Task: estimate the r2SCAN meta-GGA result for a (111)-oriented surface of CaF2-type nickel disilicide (spin-unpolarized).
Answer: vacuum work function 4.7 eV
When NiSi2 (Fm-3m) is measured, the work function is 5.03 eV.

Q: What does r2SCAN meta-GGA give for a (113)-oriented surface of Fe₁₃Si₂ [P-1]?
A: The vacuum work function is 4.7 eV.

Q: What does r2SCAN meta-GGA give for the (111) surface of RuAs [Pnma]?
A: The vacuum work function is 4.6 eV.

Q: What does r2SCAN meta-GGA give for a (211)-oriented surface of Ti₆C₂N [P4₂/mnm]?
A: The vacuum work function is 3.4 eV.

Q: What does r2SCAN+rVV10 give for a (100)-oriented surface of Ta₂NiSe₇ [C2/m] (spin-unpolarized)?
A: The vacuum work function is 5.2 eV.

Q: What does r2SCAN meta-GGA give for the (120) surface of Fe2C [Pnnm]?
A: The vacuum work function is 4.8 eV.

Q: What does r2SCAN+rVV10 give for the (10-10) surface of hcp Tm [P63/mmc]?
A: The vacuum work function is 3.5 eV.
When Tm (hcp, P63/mmc) is measured, the work function is 3.12 eV (thermionic).

Task: estimate the r2SCAN meta-GGA result for a (01-11)-oriented surface of Fe₂Ni₉Sb [P-3m1].
Answer: vacuum work function 4.5 eV

Q: What does r2SCAN meta-GGA give for the (331) surface of Heusler Co2TiAl [Fm-3m]?
A: The vacuum work function is 4.0 eV.

Task: estimate the r2SCAN meta-GGA result for a (001)-oriented surface of DyZrSn [P4/nmm].
Answer: vacuum work function 3.1 eV

Q: What does r2SCAN meta-GGA give for a (100)-oriented surface of NiZn₄ [P2₁3] (spin-unpolarized)?
A: The vacuum work function is 4.4 eV.

Task: estimate the r2SCAN meta-GGA result for a (150)-oriented surface of SrPd₄As₂ [Cmmm].
Answer: vacuum work function 4.1 eV